{"formula": "RhTeBr", "sg": "P2/m", "xc": "r2SCAN+rVV10", "magnetic moment per atom [μB/atom]": 0.00}
{"formula": "SrGa2Ge4", "sg": "Cmcm", "xc": "r2SCAN meta-GGA", "density [g/cc]": 5.50, "cohesive energy [eV/atom]": 3.58, "total density of states (TDOS) at EF [per eV per atom]": 0.011}